DFT results

We ran r2SCAN + transition-state theory with r2SCAN vibrations on the Y vacancy on Y-terminated CrB-type YSi(010) (ideal cut, lowest-energy termination) (remark: this method missed its lab check on pure metals' adatoms; uses lower magnetic states in which it wasn't relaxed; this ideal face wouldn't be stable in equilibrium) and found that its base-10 logarithm of the defect diffusion coefficient (cm²/s) parallel to [001] at 300 °C is -24.8, its log10 of the surface mass-transport diffusivity δD (cm³/s) at 100 °C along [001], stoichiometric crystal is -53.0, its log10 of the surface mass-transport diffusivity δD (cm³/s) at 300 °C along [001], stoichiometric crystal is -37.7 and its log10 of the surface mass-transport diffusivity δD (cm³/s) at 400 °C along [001], stoichiometric crystal is -33.5.
We ran ωB97M-V//ωB97X-D3(BJ) on the fragmentation of gaseous AsH₂I⁺ to AsHI⁺ and a neutral H atom (remark: not checked against measurements; the ion may have a lower form) and found that its dissociation energy D_0 is 2.10 eV.
When the gas-phase reaction Al(CH3CH(CH2)CH3)Cl2 → AlHCl2 + CH3C(CH2)CH3 is calculated with transition-state theory on PBE0-D3(BJ) with Lindemann falloff (remark: the same calculation in ωB97M-V missed its lab check on main-group rates; the saddle lies below the separated products), the log10 of the rate constant in s⁻¹ at 300 °C in 100 Pa of N₂ is 1.8.
We ran r²SCAN on Al at the Σ11 (332)[1-10] symmetric tilt grain boundary in fcc Cu (substituting for Cu 3.3 Å from the boundary plane, one solute atom per 1.20 nm²) (remark: this method missed its lab check) and found that its dopant or impurity segregation energy, bulk Cu substitutional site as zero (negative if trapped) is 0.00 eV.
When the aqueous conversion of [Ni(HO2)(H2O)5]⁺ (octahedral, triplet, ligand bound by 1 O, protonated at O) to [Ni(HO2)(H2O)4]⁺ (square pyramidal, triplet, ligand bound by 1 O, protonated at O) (balanced by liquid water; ligand, in any protonation state: peroxide) is calculated with PBE0-D3(BJ)/SMD//B3LYP-D4 with no outer waters (remark: not checked against measurements), the change in standard Gibbs free energy at 25 °C is 14.2 kJ/mol.
We ran r²SCAN on Oᵢ in Al3 Zr1 (space group Pm-3m, no. 221) (remark: not checked against measurements) and found that its formation energy relative to the most stable O site in the extreme Al-rich limit, where a native defect has zero formation energy is 0.37 eV, its formation energy relative to the most stable O site in the extreme Zr-rich limit, where a native defect has zero formation energy is 0.00 eV and its defect formation energy relative to the lowest-energy O site, with chemical potentials halfway between their extremes is 0.00 eV.
We ran ωB97M(2)//PBE0-D3(BJ) on the gas-phase reaction SeH(NHMe) → SeH2 + HN=CH2 (remark: not checked against measurements) and found that its reaction enthalpy at 298 K is 27.7 kJ/mol.
When an unsupported (010) nanosheet comprising 6 cationic layers of m-ZrO₂ (P21/c) (pristine surface, (2×1) cell) is calculated with HSE06 on r2SCAN+rVV10 geometries (remark: this method missed its lab check; the k-mesh can miss a band edge), the IE from the bulk valence band edge (two-face mean) is 8.82 eV.
When a shorted capacitor of tetragonal (P42/nmc) HfO2 (100) between Si-ended CoSi2(001) electrodes (8 cation planes thick, clamped to the polar phase's lattice, pseudocubic indices, fourfold axis in the plane along the polar phase's long axis, fluorite-type CoSi2 strained to fit the film, abrupt single-domain model) is calculated with LDA on r2SCAN+rVV10 geometries (remark: not checked against measurements; the electrode is strained by up to 5.6%; the film's middle turned polar), the relative energy E_rel (reference: same electrode/film/electrode stack with a polar film) is 0 meV per formula unit.
When a vacancy of Hf next to a vacancy of O in HfZrO4 (space group Pc) (polar orthorhombic phase, Hf and Zr in alternate (001) planes, charge -1, spin 1/2, on the O site with 2 Hf and 1 Zr at a mean 2.11 Å, about C1 symmetry, nucleus: Zr with 7 O at 2.04 to 2.29 Å, 2.1 Å from the atom with the most spin) is calculated with DD-PBE0 on HSE06 geometries (remark: this charge is never the stable one; the isotropic part is numerically unsure by about 3 MHz; the isotropic part lacks core polarization), the isotropic ⁹¹Zr HFCC is 12.8 MHz.
We ran HSE on substitutional Nb on the Mo site with an adjacent H adatom in freestanding single-layer 2H-MoSe₂ (remark: a charge is only barely stable) and found that its favored charge state with the Fermi energy at the gap centre is 0.00 e, its maximum stable charge state is 0.00 e and its lower end of the range of stable charges is -1 e.
When an adsorbed iridium cluster of 6 atoms on clean TaC(100) (lowest-energy structure found, unreacted with the surface) is calculated with RPBE (remark: the same calculation in r2SCAN+rVV10 missed its lab check), the average adatom–adatom binding energy per atom of the cluster, isolated-adatom reference (positive = attractive) is 0.69 eV, the formation energy per atom with respect to bulk metal is 0.84 eV, the per-atom atomization energy of the supported cluster, to free atoms and the bare surface is 5.68 eV, the reaction energy for dissociation into adsorbed fragments of 4 and 2 atoms is 0.83 eV and the reaction energy for dissociation into adsorbed fragments of 3 and 3 atoms is 0.67 eV.
When Oᵢ in α-quartz SiO₂ (space group P3₂21, no. 154) (charge -1, spin 1/2, about C1 symmetry, nucleus: O with 2 Si at 1.59 to 1.62 Å, 4.45 Å from the atom with the most spin) is calculated with DD-PBE0 on HSE06 geometries, the isotropic ¹⁷O hyperfine constant A_iso is -7.63 MHz, the axial component of the ¹⁷O hyperfine tensor, (A∥ − A_iso)/2 is -1.90 MHz, the quadrupolar coupling constant χ of oxygen-17 is -6.03 MHz and the integrated spin magnetization in the atom's Voronoi volume is 0.010 electrons.
When the reaction Cu(CH3COO)* + H* (on O) → Cu vacancy holding 1 H + Cu(CH3COO)(g) at a top Cu atom (originally bonded to 1 O) on Cu₂O (111) surface, no adsorbates (in-plane supercell area: 1.24 nm2) is calculated with r2SCAN+rVV10 (remark: not checked against measurements; a state may be metastable; another spin state is close in energy; its electronic state is in doubt), the E_des of the etch product is 3.87 eV.
We ran r²SCAN on Nb on Ru's site next to a vacancy of Ru in hcp Ru (space group P63/mmc) (in the lowest form on its migration path) (remark: a rival form or path lies close; the same calculation in PBEsol missed its lab check) and found that its trace of the relaxation volume tensor is -0.3 Å³.
We ran ωB97M-V//ωB97X-D3(BJ) on the gas-phase dissociation Cu(acac)⁺ → Cu⁺ + acac (acac: acetylacetonato) (remark: not checked against measurements; the double hybrid and the other functionals disagree) and found that its dissociation energy D_0 is 3.37 eV.
We ran r²SCAN on an O atom (bonded to 1 In, 1 Ga and 1 Zn at 1.83 to 2.07 Å) in amorphous multicomponent oxide with In, Ga and Zn cations in a mole ratio of 1:3:2 (pristine structure from quench run 5) (remark: such values missed their lab check; a learned potential made the glass) and found that its nuclear quadrupole coupling constant C_Q of ¹⁷O is 5.22 MHz and its asymmetry parameter η of the electric field gradient tensor is 0.21.
We ran CCSD(T)//ωB97X-D3(BJ) on the ScBr₂ + Br⁺ + 2e⁻ channel in the electron ionization of gas-phase ScBr₃ (remark: not checked against measurements) and found that its thermodynamic energy threshold E_thr at 0 K is 16.35 eV.
When atomic N overlayer on the Al-Co co-terminated (110) face of CoAl (periodic surface cell of 0.91 square nanometres) is calculated with rev-vdW-DF2 (remark: not checked against measurements), the adlayer formation energy per adsorbate at 1.1/nm², with gas-phase N₂ as the reference state is -0.80 eV.
When Sr-Zr co-doped wurtzite GaN with 4.17% Sr and 4.17% Zr on the cation sites (unstressed, disorder represented by a single Ga₄₄Sr₂Zr₂N₄₈ quasirandom cell) is calculated with HSE (remark: not checked against measurements), the unit-cell edge length a is 3.236 Å and the lattice constant c is 5.221 Å.
We ran CCSD(T)//ωB97X-D3(BJ) on gaseous AlCl2(NC4H8) (name: dichloro(pyrrolidino)aluminium) (remark: not checked against measurements) and found that its AIE is 8.20 eV, its AEA is 0.70 eV and its vertical electron detachment energy of the anion is 1.81 eV.
We ran r2SCAN+rVV10 on polar orthorhombic (Pca21) ZrO₂ with Ga on 6.25% of the cation sites and compensating vacancies on 1.56% of the O sites (coherently strained (001) film, -3% biaxial, disorder represented by one Zr₃₀Ga₂O₆₃ quasirandom cell, single ferroelectric domain, 1-axis long, 3-axis parallel to the fluorite-referenced polarization) and found that its clamped-ion C33 is 461 GPa.
When an O atom (bonded to 3 In and 1 Zn; 3.44 Å from the defect) at an O vacancy holding one H (charge -1; as H on metal; the missing O was bonded to 1 In, 2 Ga and 1 Zn; nearest metals Ga at 1.8 Å, Ga at 2.1 Å, In at 2.3 Å, Zn at 2.4 Å and In at 3.7 Å) in a-InGaZnO₄ is calculated with LAK on r2SCAN geometries (remark: such values missed their lab check; a learned potential made the glass; metals trap two of the electrons, and in HSE06 such forms are almost never as stable as charge +1), the nuclear quadrupole coupling constant C_Q of ¹⁷O is 2.64 MHz.
We ran r2SCAN+rVV10//rev-vdW-DF2 on CH₂NH* → CH₂* + NH* on the Mo/N-terminated β-Mo₂N(001) surface (remark: the same calculation in rev-vdW-DF2 missed its lab check) and found that its activation energy (E_a) relative to the adsorbed reactant state is 1.70 eV and its transition-state level on the energy profile, with the gas-phase reactant as zero is -1.01 eV.